Simulation summary

The (11-20) surface plane of cesium cadmium arsenide CsCd4As3 [R-3m] (11.2 Å film) was studied in DFT-r2SCAN, where its electron affinity χ equals 3.79 eV.
The (010) surface plane of hafnium germanate (HfGeO4) [Cmmm] (10.0 Å film) was studied in HSE06@PBE, where its electron affinity χ equals 5.73 eV.
The (110) surface of LiAgF2 [I-42d] (9.2 Å film) was studied in DFT-PBEsol, where its electron affinity χ equals 4.48 eV.
A sheet of Sn3GeS8 [P2/m] (2 layers) was studied in PBE+D3(BJ), where its electron affinity χ equals 5.44 eV.
In2GaSb2As(100) surface [Imm2] (8.8 Å film) was studied in r²SCAN+D4, where its electron affinity χ equals 3.77 eV.
GeSiO4(100) surface [Pmn2_1] (5.6 Å film) was studied in HSE06@PBE, where its electron affinity χ equals 4.63 eV.
magnesium metasilicate perovskite(001) surface (9.5 Å film) was studied in PBE+D3(BJ), where its electron affinity χ equals 3.04 eV.
Ge2BiSbTe5(010) surface [Cm] (6.1 Å film) was studied in DFT-PBEsol, where its electron affinity χ equals 3.80 eV.